Computed values

[PET-MAD-S 1.6 (machine-learned potential)] rhombohedral HfTa4C5 (R-3m), neutral vacancy on the Hf sublattice (V_Hf), 40 atoms per supercell, pure elements as reference: E_f = 6.20 eV